rhombohedral Ba₂Mg₁₅Al₂ (21-31) in R-3m, #166 was studied in r²SCAN+rVV10, where its surface energy σ equals 0.84 J m-2.

Within HSE, monoclinic yttrium niobate in P2/c, #13 is found to have an E_f of -3.30 eV per atom.

triclinic LuIn₂₄Al₇N₃₂ in P1, #1 was studied in r²SCANh, where its calculated E_g^SOC equals 1.43 eV, its volumetric mass density equals 6.50 g/cm^3 and its decomposition energy ΔE_d (compound minus competing phases) equals 66 meV atom⁻¹.

tetragonal Th₅PSe₄ in I4/mmm, #139 was studied in r²SCAN, where its E_f equals -1.74 eV per atom.